Within r2SCAN+D3(BJ), C10F4N4S4 (space group P21/c) (remark: doubtful) is found to have a hole effective mass (harmonic mean over directions) of 2.148 m0.